Calculated properties

LAK on r2SCAN geometries gives a Zn atom (bonded to 4 O; 2.10 Å from the defect) at an O vacancy holding one H (charge +1; as H on metal; the missing O was bonded to 1 Ga and 2 Zn; nearest metals Ga at 1.7 Å, Zn at 2.0 Å, Zn at 2.1 Å, Ga at 3.0 Å and Zn at 3.4 Å) in amorphous gallium zinc oxide with an atomic Ga:Zn ratio of 1:2 (remark: such values missed their lab check; a learned potential made the glass) a C_Q (e²qQ/h) of ⁶⁷Zn of 29.7 MHz.

LAK on r2SCAN geometries gives a Zn atom (bonded to 4 O; 2.63 Å from the defect) at interstitial H (charge +1; as a hydroxyl; nearest metals Ga at 2.5 Å, Zn at 2.6 Å, Ga at 3.2 Å, Zn at 3.3 Å and Ga at 3.3 Å) in amorphous Ga-Zn oxide (Ga:Zn = 2:1) (remark: such values missed their lab check; a learned potential made the glass; includes a lasting rearrangement of the glass) a C_Q (e²qQ/h) of ⁶⁷Zn of 34.4 MHz.

r2SCAN with semicore states predicts that a Zn atom (bonded to 5 O at 1.98 to 2.12 Å) in amorphous gallium zinc oxide with an atomic Ga:Zn ratio of 1:1 (melt-quench model no. 4, without defects) (remark: such values missed their lab check; a learned potential made the glass) has a C_Q (e²qQ/h) of ⁶⁷Zn of 18.6 MHz.

LAK on r2SCAN geometries gives a Zn atom (bonded to 5 O; to 4 O without the defect; 2.41 Å from the defect) at interstitial H (charge -1; as a hydroxyl; nearest metals Zn at 2.4 Å, Zn at 2.5 Å, Zn at 2.6 Å, Zn at 2.6 Å and Zn at 2.8 Å) in amorphous gallium zinc oxide with an atomic Ga:Zn ratio of 1:5 (remark: such values missed their lab check; a learned potential made the glass; it may ionize in a larger cell; metals trap two of the electrons, and in HSE06 such forms are almost never as stable as charge +1; includes a lasting rearrangement of the glass) a C_Q (e²qQ/h) of ⁶⁷Zn of -16.3 MHz.

HSE06 on r2SCAN geometries gives a Zn atom (bonded to 4 O; 2.37 Å from the defect) (the lower in coupling of 2 such) at interstitial H (charge -1; as H on metal; nearest metals Zn at 1.6 Å, Zn at 2.4 Å, Zn at 2.4 Å, Zn at 2.7 Å and Zn at 3.2 Å) in amorphous indium zinc oxide with an atomic In:Zn ratio of 1:3 (remark: such values missed their lab check; a learned potential made the glass; usually not the lowest form at this charge; includes a lasting rearrangement of the glass) a C_Q (e²qQ/h) of ⁶⁷Zn of -19.1 MHz.

LAK on r2SCAN geometries predicts that a Zn atom (bonded to 4 O; 3.22 Å from the defect) at interstitial H (charge -1; as a hydroxyl; nearest metals Zn at 2.7 Å, In at 2.7 Å, In at 3.1 Å, Zn at 3.2 Å and Ga at 3.3 Å) in amorphous indium gallium zinc oxide with an atomic ratio of In:Ga:Zn = 1:4:1 (remark: such values missed their lab check; a learned potential made the glass; metals trap two of the electrons, and in HSE06 such forms are almost never as stable as charge +1) has a C_Q (e²qQ/h) of ⁶⁷Zn of 17.7 MHz.

LAK on r2SCAN geometries gives a Zn atom (bonded to 4 O; 3.39 Å from the defect) at an O vacancy with one H 2.5 Å away (charge -1; as H on metal; the missing O was bonded to 1 In and 3 Zn; the metals nearest to the vacant site are In at 1.6 Å, Zn at 1.8 Å, Zn at 1.8 Å, Zn at 2.1 Å and In at 3.4 Å) in amorphous In-Zn oxide (In:Zn = 1:2) (remark: such values missed their lab check; a learned potential made the glass; it may ionize in a larger cell; metals trap two of the electrons, and in HSE06 such forms are almost never as stable as charge +1) a C_Q (e²qQ/h) of ⁶⁷Zn of -10.4 MHz.

LAK on r2SCAN geometries gives a Zn atom (bonded to 4 O; 3.32 Å from the defect) at interstitial H (charge +1; as a hydroxyl; nearest metals Zn at 2.3 Å, Ga at 2.5 Å, Ga at 2.6 Å, In at 2.6 Å and In at 2.9 Å) in amorphous indium gallium zinc oxide with an atomic ratio of In:Ga:Zn = 2:1:3 (remark: such values missed their lab check; a learned potential made the glass; the sign means little, as η is near 1) a C_Q (e²qQ/h) of ⁶⁷Zn of 20.1 MHz.

LAK on r2SCAN geometries gives a Zn atom (bonded to 4 O; 3.36 Å from the defect) at an O vacancy with one H 2.1 Å away (charge -1; as H on metal; the missing O was bonded to 2 Ga and 1 Zn; the metals nearest to the vacant site are Ga at 1.6 Å, Zn at 1.9 Å, Ga at 1.9 Å, Ga at 2.7 Å and Zn at 3.4 Å) in amorphous In-Ga-Zn oxide (In:Ga:Zn = 2:1:1) (remark: such values missed their lab check; a learned potential made the glass; it may ionize in a larger cell; metals trap two of the electrons, and in HSE06 such forms are almost never as stable as charge +1) a C_Q (e²qQ/h) of ⁶⁷Zn of -7.7 MHz.

HSE06 on r2SCAN geometries predicts that a Zn atom (bonded to 4 O; 3.25 Å from the defect) at an O vacancy (charge +2; the missing O was bonded to 4 Zn; nearest metals Zn at 1.7 Å, Zn at 2.4 Å, Zn at 2.7 Å, Zn at 2.9 Å and In at 3.1 Å) in amorphous indium zinc oxide with an atomic In:Zn ratio of 1:5 (remark: such values missed their lab check; a learned potential made the glass; includes a lasting rearrangement of the glass) has a C_Q (e²qQ/h) of ⁶⁷Zn of -16.8 MHz.

r2SCAN predicts that a Zn atom (bonded to 3 O; to 4 O without the defect; 3.16 Å from the defect) at an O vacancy holding two H (charge 0; as two H on metals; the missing O was bonded to 1 In and 3 Zn; nearest metals Zn at 1.8 Å, In at 1.9 Å, Zn at 2.0 Å, Zn at 3.2 Å and Zn at 3.2 Å) in InGaZnO<sub>4</sub> in a low-density amorphous state at 4.75 g/cm³ (remark: such values missed their lab check; a learned potential made the glass; includes a lasting rearrangement of the glass) has a C_Q (e²qQ/h) of ⁶⁷Zn of 45.9 MHz and a quadrupolar asymmetry parameter η<sub>Q</sub> of 0.68.

LAK on r2SCAN geometries predicts that a Zn atom (bonded to 5 O; to 4 O without the defect; 1.53 Å from the defect) at an O vacancy (charge +2; the missing O was bonded to 2 In and 1 Zn; nearest metals Zn at 1.5 Å, In at 2.1 Å, Zn at 2.7 Å, In at 2.9 Å and Zn at 3.1 Å) in amorphous indium zinc oxide with an atomic In:Zn ratio of 2:1 (remark: such values missed their lab check; a learned potential made the glass) has a C_Q (e²qQ/h) of ⁶⁷Zn of 23.4 MHz.

LAK on r2SCAN geometries gives a Zn atom (bonded to 4 O; 2.71 Å from the defect) at interstitial H (charge -1; as a hydroxyl; nearest metals Zn at 2.5 Å, Zn at 2.6 Å, Ga at 2.6 Å, Zn at 2.7 Å and Zn at 3.0 Å) in amorphous In-Ga-Zn oxide (In:Ga:Zn = 5:1:6) (remark: such values missed their lab check; a learned potential made the glass; it may ionize in a larger cell; metals trap two of the electrons, and in HSE06 such forms are almost never as stable as charge +1; includes a lasting rearrangement of the glass) a C_Q (e²qQ/h) of ⁶⁷Zn of 38.8 MHz.

HSE06 on r2SCAN geometries predicts that a Zn atom (bonded to 4 O; 3.28 Å from the defect) at interstitial H (charge -1; as H on metal; nearest metals Zn at 1.8 Å, In at 1.8 Å, In at 2.7 Å, Zn at 3.3 Å and Zn at 3.3 Å) in amorphous In-Ga-Zn oxide (In:Ga:Zn = 3:2:1) (remark: such values missed their lab check; a learned potential made the glass; usually not the lowest form at this charge) has a C_Q (e²qQ/h) of ⁶⁷Zn of -9.6 MHz.

LAK on r2SCAN geometries predicts that a Zn atom (bonded to 4 O; 2.53 Å from the defect) at interstitial H (charge -1; as a hydroxyl; nearest metals Zn at 2.3 Å, Zn at 2.5 Å, Zn at 2.5 Å, Zn at 2.6 Å and Ga at 2.9 Å) in amorphous indium gallium zinc oxide with an atomic ratio of In:Ga:Zn = 1:1:4 (remark: such values missed their lab check; a learned potential made the glass; it may ionize in a larger cell; metals trap two of the electrons, and in HSE06 such forms are almost never as stable as charge +1; includes a lasting rearrangement of the glass) has a C_Q (e²qQ/h) of ⁶⁷Zn of 27.0 MHz.

r2SCAN with semicore states gives a Zn atom (bonded to 4 O at 1.90 to 2.06 Å) in amorphous indium gallium zinc oxide with an atomic ratio of In:Ga:Zn = 1:1:2 (melt-quench model no. 7, without defects) (remark: such values missed their lab check; a learned potential made the glass) a C_Q (e²qQ/h) of ⁶⁷Zn of 22.2 MHz.